Calculated properties

Q: What does HLE16 give for the (010) surface of KZrSe2F [P21/m] (7.7 Å film)?
A: The CBM depth below vacuum is 4.6 eV.

Task: estimate the HSEsol result for the (101) surface of RhCu4Zn5 [P4/mmm] (5.8 Å film).
Answer: work function 4.2 eV

Q: What does HSE06 give for PbSnS2 [Pmmn] (remark: doubtful: it includes the strain energy of another functional's geometry)?
A: The ΔH_f is -0.4 eV per atom.

Task: estimate the HSE06 result for a Hf2Zn(100) slab [I4/mmm] (11.2 Å slab).
Answer: work function 3.6 eV

Q: What does HSE06 give for substitutional P on the Te site (next to 3 Cd and 1 Hg) in MgCdHg3Te5 [Cm] (substitution level 1/15)?
A: The substitution energy E_sub is 1.8 eV.

Q: What does PET-OMAD-S+D3(BJ) (machine-learned potential) give for a KMgSbCl6(11-20) slab [P312] (13.4 Å slab)?
A: The surface formation energy is 0.3 J m-2.

Task: estimate the r²SCAN+SOC result for a Ta3Nb2VC6(010) slab [C2/m] (14.0 Å slab) (remark: doubtful: it includes the strain energy of another functional's geometry).
Answer: surface formation energy 3.4 J m-2

Task: estimate the LDA result for an Y2CuAl3(010) slab [Cm] (11.1 Å slab) (remark: doubtful).
Answer: density of states N(E) averaged over approximately E_F ± 0.2 eV 0.737 states/eV per atom

Task: estimate the r²SCAN result for Zr4MoIr3 [I4/mmm].
Answer: cell length a 4.695 Å and length of lattice vector c 12.96 Å

Task: estimate the HSE06 result for Mg5Se4Te [I4/m].
Answer: ΔH_f -1.3 eV per atom

Task: estimate the HSE06 result for FeZn2Al4Ga2 [Amm2].
Answer: density of states N(E) averaged over approximately E_F ± 0.4 eV 0.286 states/eV per atom

Q: What does LDA give for MgCo2O3 [Immm] (remark: not the ground state)?
A: The density of states N(E) averaged over approximately E_F ± 0.4 eV is 1.047 states/eV per atom and the max. atomic spin moment m_s is 2.515 Bohr magnetons.